DFT results

Within r²SCAN, Al-terminated CsCl-type NiAl(100) roughened by a half-monolayer strip of its own atoms between two straight steps (inter-step distance around 14.3 Å, slab cross-section 82 Å²) (remark: not checked against measurements) is found to have a fraction of reflected electrons with conserved in-plane wavevector of 0.36 and an interband reflection probability of electrons of 0.09. Within PBE0-D3(BJ)//ωB97X-D3(BJ), the gas-phase dissociative electron attachment e⁻ + SeCl(NMe2) → SeCl⁻ + NMe2 (remark: not checked against measurements) is found to have a thermochemical threshold at 0 K of -0.07 eV. the gas-phase reaction Ge(NMe2)3(OH) → Ge(NMe2)2(OH) + NMe2 was studied in PBE0-D3(BJ) (remark: not checked against measurements), where its bond dissociation enthalpy (BDE) at 298 K equals 286.4 kJ mol⁻¹ and its entropy of reaction, ΔS_rxn (T = 298 K, P = 1 bar) equals 200 J/(mol K). Within r²SCAN, Ga-doped 4H-SiC (P6₃mc, 0.781% of Si sites substituted, 3.8×10²⁰ cm⁻³) (neutral dopants periodically arranged on hexagonal sites (4 C neighbors, symmetry 3m), undoped lattice constants from r2SCAN, SOC omitted) (remark: the same calculation in HSE06 missed its lab check; another form is close in energy, and other methods may prefer it) is found to have a calculated energy gap change due to doping, between the band edges of host character of -0.060 eV. Within r2SCAN-D4//ωB97X-D3(BJ), dissociative electron ionisation of an isolated InHFCl molecule giving neutral InFCl, H⁺ and 2 outgoing electrons (remark: not checked against measurements) is found to have a thermochemical threshold at 0 K of 16.36 eV. An ordered monolayer of the amine C8H19N (R-NH2 → RNH2*, R = octyl) on bare α-Al2O3(0001) (5.11 molecules per nm², 1 per cell) was studied in rev-vdW-DF2 (remark: this kind of calculation missed its lab check; such tilts were far too large), where its chain tilt angle from the surface normal equals 31 °. Within PBEsol, rutile-phase TiO2 ((100) film at -1% biaxial strain, space group Pnnm, the ideal rutile cell's axes, single domain at 0 K and fixed strain) (remark: the same calculation in r2SCAN+rVV10 missed its lab check; its symmetry isn't settled; undoped rutile TiO2 comes out much too soft) is found to have a ΔD/(ε_0 ΔE) normal to the film between E = ±1 MV/cm of 246, an induced OOP polarization at a bias field of 1 MV/cm of 21.68 μC/cm² and a dielectric energy storage density under a field of 1 MV/cm perpendicular to the film of 9.00 J/cm³. Within rev-vdW-DF2, the splitting of surface-bound HI into adsorbed hydrogen and iodine atoms on Mo(321) (remark: not checked against measurements) is found to have a reaction energy with each species adsorbed separately of -2.47 eV. Within transition-state theory on HSE06-D3(BJ)//r2SCAN+rVV10, the reaction O-H* + Zr(NMe2)4 → O-Zr(NMe2)3* + HNMe2 (Zr(NMe2)4 = tetrakis(dimethylamido)zirconium) at a full inhibitor layer of (dimethylamino)trimethylsilane (bound by SiMe3(NMe2) + H* → SiC3H9* + C2H7N; 2.8 per nm²), less one molecule per cell, on amorphous SiO2 with 4.1 OH/nm² (A = 1.45 nm², P = 10 Pa) (remark: not checked against measurements; from a constrained structure, not a true saddle; one patch of a glass that a learned potential made; the slab has a lower form; with estimated vibrations) is found to have an Arrhenius activation energy at 250 °C, relative to the adsorbed state of 0.34 eV, a log10(k/s⁻¹) from the adsorbed state at 250 °C of 6.5, a log10(k_rev/s⁻¹) at 250 °C of 0.8 and a lg of the reactive collision probability at the surface at 250 °C of -5.4. Within PBE0-D3(BJ)//ωB97X-D3(BJ), the gas-phase insertion Pt(CH3)2(cod) + SiCl2 → Pt(SiCl2CH3)(CH3)(cod) (cod: 1,5-cyclooctadiene) (remark: the same calculation in ωB97M-V missed its lab check on transition metals' reaction enthalpies) is found to have a Δ_rH(298 K) of -282.2 kJ mol⁻¹. A Ga atom (bonded to 4 O; 3.60 Å from the defect) at an O vacancy (charge +2; the missing O was bonded to 1 In, 1 Ga and 1 Zn; nearest metals In at 2.2 Å, Zn at 2.2 Å, Ga at 2.8 Å, Zn at 3.1 Å and In at 3.5 Å) in InGaZnO4 in a low-density amorphous state at 5.24 g/cm³ was studied in r²SCAN (remark: not checked against measurements; a learned potential made the glass; includes a lasting rearrangement of the glass; without the cell's charged background, about 0.2 eV higher per unit of positive charge; with the core hole its sign may differ), where its Ga 1s binding energy shift in the initial-state approximation, relative to the Ga mean in the pristine film equals 0.23 eV and its Ga 1s binding energy shift in the initial-state approximation, relative to the same atom without the defect equals 0.11 eV. Within detailed balance with unit sticking on r2SCAN+rVV10//rev-vdW-DF2, Ru(MeCp)2 adsorbed on Ru(0001) (remark: the same calculation in rev-vdW-DF2 missed its lab check on binding energies) is found to have a log10(k_des/s⁻¹) at 200 °C of -0.1, a log10(k_des/s⁻¹) at 300 °C of 2.9 and a log10(k_des/s⁻¹) at 400 °C of 5.0. Within HSE06, a substitutional Se impurity in Si (q = +1, 1 unpaired spin) (remark: from a small supercell, whose images affect the defect strongly) is found to have an on-site force constant of Se along the softest direction of 6.9 eV/Å², an intermediate principal on-site spring constant k_mid of selenium of 6.9 eV/Å² and a Se self-force constant along the stiffest principal axis of 8.1 eV/Å². Rh on Ga's site in wurtzite GaN (P63mc) (net spin 2 μB at charge 0 and 3 μB at charge -1) was studied in DD-r2SCAN (remark: such values missed their lab check), where its emission FWHM at 0 K for electron capture in charge state 0 equals 0.46 eV and its spectral width of the emission at T = 0 K (h⁺ capture, initial q = -1) equals 0.43 eV. Within r2SCAN+rVV10, tricarbonyl(trimethylenemethane)ruthenium adsorbed on a full inhibitor layer of CF3COOH (bound by CF3COOH + NH2* → C2O2F3* + NH3; 3.4 per nm²), less one molecule per cell, on amorphous Si3N4 with 4.3 NH2 and 4.3 NH per nm² (1.16 nm² cell) (remark: not checked against measurements; one patch of a glass that a learned potential made; the slab has a lower form) is found to have an E_ads of the molecule (negative = bound) of -0.77 eV. Within RPBE, the Σ33 (714)[11-2] symmetric tilt grain boundary in fcc Ir (remark: not checked against measurements) is found to have a W_sep (work of separation) of 3.71 J/m2. the gas-phase reaction MoO2F2 + CH3OH → MoO2(CH3O)F + HF was studied in r2SCAN-D4//ωB97X-D3(BJ) (remark: the same calculation in ωB97M-V missed its lab check on transition metals' reaction enthalpies), where its Δ_rH(298 K) equals 6.3 kJ mol⁻¹. the aqueous reaction with reactants H2O2 and GeH2(OH)(GeH3) and products H2O and GeH(OH)2(GeH3) (non-ionized species at 1 mol·L⁻¹ in pure water, solvent not modeled explicitly) was studied in r2SCAN-D4/SMD//B3LYP-D4 (remark: checked against only a few measurements), where its Gibbs free energy change for the reaction at 25 °C equals -375.7 kJ mol⁻¹. A Cl atom (bonded to Mo, and to 2 Co of the surface) of intact adsorbed MoO2Cl2 on Co(0001) (clean surface) (1.19 nm⁻² coverage) was studied in r2SCAN ΔSCF on r2SCAN+rVV10 geometries (remark: not checked against measurements; partly dissociated, with a bond stretched by over 18%; at best metastable, as a reacted form is lower), where its Cl 2p3/2 BE shift (after adding the work function of the surface without adsorbates, reference: Cl attached to Mo in MoO2Cl2 vapor) equals -2.83 eV, its initial-state component of the Cl 2p3/2 binding energy shift with respect to Cl bound to Mo in gaseous MoO2Cl2, vacuum-referenced by adding the adsorbate-free surface's work function equals 0.14 eV and its electronic relaxation part of the work-function-corrected chlorine 2p3/2 XPS shift vs. Cl attached to Mo in MoO2Cl2 vapour (Φ of the adsorbate-free surface added) equals -2.97 eV. V on Hf's site in monoclinic HfO2 (P21/c) (charge +1, no free-carrier scattering, 1e20 defects/cm³, averaged over directions) was studied in PBEsol (partly with r2SCAN force constants) + T-matrix and Boltzmann transport (remark: the same calculation in r2SCAN missed its lab check on dopants that give free carriers; the defect's scattering is probably a little low; the host's anharmonic force constants fit less well than usual), where its phononic thermal conductivity k_ph at 200 K equals 17.1 W/(m K), its phononic thermal conductivity k_ph at 400 K equals 8.54 W/(m K) and its phononic thermal conductivity k_ph at 600 K equals 5.90 W/(m K). Within r2SCAN+rVV10, the reaction Si-Si + H2 → Si-H + H-Si of one molecule with one Si-Si bond in amorphous Si40C44H60 (SiC:H, [H] = 42 at.%) (attack on Si bonded to 3 C and 1 Si at one representative 2.41 Å bond, displacing Si bonded to 3 C and 1 Si at 100°, 104° and 118° to the breaking bond) (remark: the glass is a bond-switching model; other bonds change too; the molecule is no longer intact at the start) is found to have a zero-point energy correction to the pre-reaction complex energy (relative to the free gas and the empty glass) of 0.27 eV. Within ωB97X-D3(BJ), gaseous SiCl2Br (name: bromodichlorosilyl radical) is found to have a harmonic frequency ω_1 (of 6 modes, lowest first) of 136 cm⁻¹, a harmonic frequency ω_2 (of 6 modes, lowest first) of 149 cm⁻¹, a harmonic frequency ω_3 (of 6 modes, lowest first) of 221 cm⁻¹, a harmonic frequency ω_4 (of 6 modes, lowest first) of 419 cm⁻¹, a harmonic frequency ω_5 (of 6 modes, lowest first) of 556 cm⁻¹ and a harmonic frequency ω_6 (of 6 modes, lowest first) of 598 cm⁻¹. Within r²SCAN, a freestanding 0.62-nm-thick (111)-oriented thin film of NiSi2 (Fm-3m, no. 225) (6-atomic-layer slab, Si-terminated on both sides, unrelaxed spacing of 0.78 Å to the subsurface Ni layer) (remark: not checked against measurements) is found to have an energy ΔE above the bulk crystalline phase (T = 0 K) of 0.309 eV/atom and a surface excess energy based on nominal area at 0 K of 1.18 J/m2. wurtzite Al0.75Sc0.25N alloyed with Ca at 2.08% of the metal sites and O at 2.08% of the non-metal sites (0 GPa, Al35Sc12CaN47O quasirandom supercell, single configuration) was studied in HSE06 (remark: this method missed its lab check), where its calculated VBM–CBM gap (counting any defect levels) equals 4.60 eV. an α-In2Se3-type monolayer of In2S3 (in a form with sixfold metals and the middle anion centred (AbCaB), on the polar form's lattice) was studied in HSE06 on r2SCAN+rVV10 geometries (remark: not checked against measurements), where its energy relative to the polar form equals 130.22 meV per 5-atom cell. Within harmonic transition-state theory on optB88-vdW//rev-vdW-DF2, the surface reaction CH3CCH(a) → CH3CC(a) + H(a) on the Si termination of hexagonal MoSi2(10-11) (remark: the same calculation in rev-vdW-DF2 missed its lab check on barriers; a much lower path may exist) is found to have a base-10 logarithm of the forward reaction rate constant in s⁻¹ at 200 °C of -1.8, a base-10 logarithm of the forward reaction rate constant in s⁻¹ at 300 °C of 0.9, a base-10 logarithm of the forward reaction rate constant in s⁻¹ at 400 °C of 2.7, a log10 of the reverse reaction rate per site in s⁻¹ at unit coverages and 300 °C of 2.0 and a log10 of the reactive sticking probability at 300 °C of 0.0. Zr on Mo's site in free-standing monolayer 2H-MoSe2 was studied in HSE06 (remark: such values missed their lab check), where its (1−/2−) charge transition level above the VBM equals 1.54 eV, its (1−/2−) charge transition level below the CBM equals 0.43 eV and its charge-state transition energy E(-1/-2) on the absolute vacuum scale equals -4.18 eV. Within RPBE, the Σ13 (320)[001] symmetric tilt grain boundary in fcc Au (remark: not checked against measurements) is found to have a W_sep (work of separation) of 1.11 J/m2. Within r2SCAN+rVV10, P42/nmc tetragonal Hf0.5Zr0.5O2, Mg on 3.12% of cation sites, compensating O vacancies on 1.56% of O sites (in-plane cell vectors of the polar phase's (001) plane scaled by 0% biaxial strain, own orientation of lowest energy, one special quasi-random Zr16Hf15MgO63 cell) (remark: the cell is held, and may deform if free) is found to have an effective phonon frequency of the polar modes of 168 cm⁻¹. Within rev-vdW-DF2, the reaction SiH3OC(CF3)(CHC(CF3)(O))* → SiH2OC(CF3)(CHC(CF3)(O))* + H* on Cu(111) (remark: not checked against measurements) is found to have a reaction energy with each species adsorbed separately of -0.39 eV. Shear displacement of 1/2[1-10] across the (110) slip plane in BAs (F-43m, no. 216) was studied in r²SCAN, where its magnitude of the slip vector equals 3.383 angstrom. Fe incorporated on the Ga sublattice in β-Ga2O3 (C2/m, no. 12) (charge +1, spin 2, on the Ga site with 6 O at a mean 2.00 Å, about C1 symmetry, nucleus: Fe with 6 O at 1.84 to 2.16 Å, part of the defect and with the most spin) was studied in HSE06 (remark: transition-metal guests' couplings missed their lab check; the ground state is unsure; the orbital term is left out, and may be large), where its isotropic hyperfine constant a of iron-57 equals -16.7 MHz and its anisotropic ⁵⁷Fe hyperfine coupling constant b (A∥ = a + 2b) equals 3.47 MHz.